Simulation summary

We ran HSE06 on r²SCAN+rVV10 geometries on Si-doped polar orthorhombic (Pca2_1) HfO2 with Si on 3.12% of the cation sites and uncompensated vacancies on 1.56% of the O sites (zero stress, one Hf31SiO63 special quasirandom structure (SQS)) (remark: not checked against measurements) and found that its calculated band gap (counting any defect levels) is 2.4 eV. When La,Ge-codoped polar orthorhombic (Pca2_1) Hf0.5Zr0.5O2 with La on 6.25% and Ge on 3.12% of the cation sites and compensating vacancies on 1.56% of the O sites (zero stress, single Zr15Hf14La2GeO63 SQS, lowest-energy unconstrained switching path found, 32 f.u. reversed) is calculated with HSE06 on r²SCAN+rVV10 geometries, the calculated band gap (at the transition state) is 5.4 eV. When tetragonal (P42/nmc) HfO2 with Ce on 12.5% of the cation sites, with the dopants clustered on neighbouring sites (stress-free, Hf28Ce4O64 cell) is calculated with hybrid DFT (HSE06) (remark: not checked against measurements; the tetragonal cell is distorted, and is tetragonal only on average), the calculated band gap (counting any defect levels) is 4.0 eV. We ran DD-PBE0 on r²SCAN+rVV10 geometries on a periodic stack of TiO2 and SnO2 (101) layers sharing one rutile lattice (2 cation layers alternating with 1, no applied stress, P21/c space group) (remark: not checked against measurements; the rutile cell can't hold a distortion that may lower it) and found that its calculated band gap is 3.8 eV. We ran HSE06 on r²SCAN+rVV10 geometries on polar orthorhombic (Pca21) Hf0.5Zr0.5O2 with Ce on 6.25% of the cation sites ((001) film at -3% biaxial strain, one quasi-random Hf15Zr15Ce2O64 cell, uniform polarization reversal through the tetragonal structure) and found that its calculated band gap (at the transition state) is 4.3 eV. When Mn-doped monoclinic ZrO2 (P21/c) with Mn on 9.38% of cation sites and charge-compensating vacancies on 4.69% of O sites (zero stress, one Zr29Mn3O61 special quasirandom structure (SQS)) is calculated with r²SCAN+rVV10 (remark: not checked against measurements), the calculated band gap (counting any defect levels) is 1.7 eV. When In-doped monoclinic HfO2 (P21/c) with In on 18.8% of cation sites and charge-compensating vacancies on 4.69% of O sites (zero stress, one Hf26In6O61 special quasirandom structure (SQS)) is calculated with hybrid DFT (HSE06) (remark: not checked against measurements), the calculated band gap (counting any defect levels) is 5.1 eV. We ran HSE06 on r²SCAN+rVV10 geometries on Y-doped polar orthorhombic Hf0.5Zr0.5O2 (Pca2₁) with Y on 6.25% of cation sites and charge-compensating vacancies on 1.56% of O sites ((001) film with εxx = εyy = +1% in the film plane, one Hf15Zr15Y2O63 SQS supercell, all polar units switched together via the tetragonal phase) (remark: the tetragonal structure is no minimum here, so the path may pass by others) and found that its calculated band gap (at the transition state) is 5.2 eV. We ran rev-vdW-DF2 with spin-orbit coupling on a 4-layer stack of BN in Ab Ca Ab Bc stacking (anion positions in capital letters, lowest atomic plane first) (remark: not checked against measurements) and found that its calculated band gap is 4.2 eV. When wurtzite-structure Al0.67Sc0.33N with 16.7% of its cation sites occupied by Ga ((0001) epitaxial film, biaxial strain of +2%, alloy modelled by one Al24Sc16Ga8N48 SQS, spatially uniform P reversal passing through hexagonal BN-like layers) is calculated with HSE06 on r²SCAN+rVV10 geometries, the calculated band gap (at the transition state) is 2.7 eV. When t-ZrO2:Tb (P42/nmc) with 6.25% Tb on the cation sublattice and 1.56% charge-compensating V_O on the O sublattice (zero stress, one Zr30Tb2O63 special quasirandom structure (SQS)) is calculated with hybrid DFT (HSE06) (remark: not checked against measurements; 4f levels left out), the calculated band gap (counting any defect levels) is 5.7 eV. When Ba-doped polar orthorhombic HfO2 (Pca2₁) with Ba on 3.12% of cation sites and charge-compensating vacancies on 1.56% of O sites ((111) film with εxx = εyy = +1% in the film plane, one Hf31BaO63 SQS supercell, all polar units switched together via the tetragonal phase) is calculated with HSE06 on r²SCAN+rVV10 geometries (remark: the tetragonal structure is distorted), the calculated band gap (at the transition state) is 5.8 eV. When vacancy-compensated Hf-doped rocksalt Al0.75Sc0.25N (Hf on 12.5% and vacancies on 4.17% of all cation sites) (zero stress, one Al28Sc12Hf6N48 special quasirandom structure (SQS)) is calculated with HSE06 on r²SCAN+rVV10 geometries (remark: this method missed its lab check), the calculated band gap (counting any defect levels) is 1.7 eV. When a 6-layer stack of H-MoTe2 in AbA BcB AbA BcB AbA BcB stacking (sites lettered from the bottom, anions in capitals) is calculated with HSE06 on r²SCAN+rVV10 geometries (remark: not checked against measurements), the calculated band gap is 1.3 eV. When the polar Pca2₁ phase of ZrO2 with 3.12 cat.% Ga and 3.12 cat.% Nb (zero stress, one Zr30GaNbO64 special quasirandom structure (SQS)) is calculated with HSE06 on r²SCAN+rVV10 geometries (remark: not checked against measurements), the calculated band gap (counting any defect levels) is 4.6 eV. We ran HSE06 on r²SCAN+rVV10 geometries on Ga-doped polar orthorhombic Hf0.5Zr0.5O2 (Pca2₁) with Ga on 12.5% of cation sites and charge-compensating vacancies on 3.12% of O sites ((001) film, -2% epitaxial strain, one Hf14Zr14Ga4O62 SQS supercell) (remark: not checked against measurements) and found that its calculated band gap (counting any defect levels) is 5.4 eV. When monoclinic (P21/c) HfO2 with Pb on 9.38% of the cation sites and compensating vacancies on 4.69% of the O sites (stress-free, one quasi-random Hf29Pb3O61 cell) is calculated with r²SCAN+rVV10 (remark: not checked against measurements), the calculated band gap (counting any defect levels) is 3.2 eV. When Lu-doped polar orthorhombic Hf0.5Zr0.5O2 (Pca2₁) with Lu on 6.25% of cation sites and charge-compensating vacancies on 1.56% of O sites ((001) film, -2% epitaxial strain, one Hf15Zr15Lu2O63 SQS supercell) is calculated with DFT (LDA) (remark: not checked against measurements), the calculated band gap (counting any defect levels) is 3.3 eV. When the polar Pca2₁ phase of ZrO2 with 6.25 cat.% Y and 6.25 cat.% Ta ((001) film, +2% epitaxial strain, one Zr28Y2Ta2O64 SQS supercell) is calculated with HSE06 on r²SCAN+rVV10 geometries (remark: not checked against measurements), the calculated band gap (counting any defect levels) is 5.3 eV. When a 180° domain wall of (100) orientation in ZrO2 in its polar orthorhombic Pca2_1 structure (under -1% biaxial strain in the plane perpendicular to the polar axis, tetragonal pattern retained, polar layers displaced by ½ unit cell) is calculated with r²SCAN+rVV10 (remark: not checked against measurements), the calculated band gap (of a single domain, on the supercell's k-mesh) is 4.4 eV, the calculated band gap (with the walls, on the supercell's k-mesh) is 4.4 eV, the valence band edge relative to a single domain's is 0.02 eV and the conduction band edge relative to a single domain's is 0.06 eV. When BaTiO3 (perovskite) with vacancy concentrations of 1/8 V_Ba and 1/8 V_O per formula unit (lowest-energy config. found, stress = 0, SG Cm) is calculated with HSE06 on r²SCAN+rVV10 geometries (remark: not checked against measurements), the calculated band gap is 3.6 eV. We ran hybrid DFT (HSE06) on wurtzite GaN with Sc on 16.7% of the cation sites, with the dopants filling whole columns along c (stress-free, Ga40Sc8N48 cell) (remark: this method missed its lab check) and found that its calculated band gap (counting any defect levels) is 3.6 eV. We ran DFT (r2SCAN) on Lu-doped polar orthorhombic ZrO2 (Pca2₁) with Lu on 6.25% of cation sites and charge-compensating vacancies on 1.56% of O sites ((111) film, -2% epitaxial strain, one Zr30Lu2O63 SQS supercell) (remark: not checked against measurements) and found that its calculated band gap (counting any defect levels) is 3.8 eV. When AlN constrained to the flat-layered hexagonal structure with Sc (25% of total cations) segregated to every second cation layer along [0001] (variable-cell relaxation to zero stress, Al36Sc12N48 supercell) is calculated with DFT (r2SCAN) (remark: the same calculation in HSE06 missed its lab check), the calculated band gap (counting any defect levels) is 2.7 eV. When h-BN-like AlN with 41.7% In substitution on the cation sublattice, layers constrained to be planar (zero stress, one Al28In20N48 special quasirandom structure (SQS)) is calculated with DFT (r2SCAN) (remark: the same calculation in HSE06 missed its lab check), the calculated band gap (counting any defect levels) is 1.7 eV. We ran hybrid DFT (HSE06) on wurtzite AlN co-doped with B (16.7% of cation sites) and Gd (16.7% of cation sites) (zero stress, one Al32B8Gd8N48 special quasirandom structure (SQS)) (remark: this method missed its lab check; 4f levels left out) and found that its calculated band gap (counting any defect levels) is 3.4 eV. We ran HSE06 on r²SCAN+rVV10 geometries on rutile TiO2 with 2 Ga for Ti and 1 Mo for Ti in 8 formula units (lowest arrangement found, stress-free, space group Imm2) (remark: not checked against measurements) and found that its calculated band gap is 3.1 eV. We ran hybrid DFT (HSE06) on Y/V co-doped tetragonal ZrO2 (P42/nmc) with 9.38% Y and 9.38% V on the cation sites (zero stress, one Zr26Y3V3O64 special quasirandom structure (SQS)) (remark: not checked against measurements) and found that its calculated band gap (counting any defect levels) is 3.9 eV. When a parallel heterobilayer of ZrSe2 on GaSe with AbbA BcA stacking (stacking notation starts at the bottom, capitals mark anions, common in-plane lattice imposed on the layers) is calculated with HSE06 on r²SCAN+rVV10 geometries (remark: not checked against measurements), the calculated band gap is 1.1 eV. When wurtzite AlN co-doped with Zn (25% of cation sites) and Ti (25% of cation sites) (zero stress, one Al24Zn12Ti12N48 special quasirandom structure (SQS)) is calculated with DFT (LDA) (remark: the same calculation in HSE06 missed its lab check), the calculated band gap (counting any defect levels) is 1.1 eV. When wurtzite AlN co-doped with Mg (16.7% of cation sites) and Ge (16.7% of cation sites) (zero stress, one Al32Mg8Ge8N48 special quasirandom structure (SQS)) is calculated with DFT (r2SCAN) (remark: the same calculation in HSE06 missed its lab check), the calculated band gap (counting any defect levels) is 2.6 eV. When Mn-doped monoclinic HfO2 (P21/c) with Mn on 9.38% of cation sites and charge-compensating vacancies on 4.69% of O sites (zero stress, one Hf29Mn3O61 special quasirandom structure (SQS)) is calculated with HSE06 on r²SCAN+rVV10 geometries (remark: not checked against measurements), the calculated band gap (counting any defect levels) is 3.3 eV.